ScAl2GaO6 (R3, no. 146) by r²SCAN -> a-axis lattice constant 4.983 Å, unit-cell parameter c 13.36 Å